We ran DFT-HSE06 on the (11-20) surface of C2 P1 Sn1 Ti4 (P-6m2, no. 187) (4.7 Å film) and found that its work function is 3.85 eV.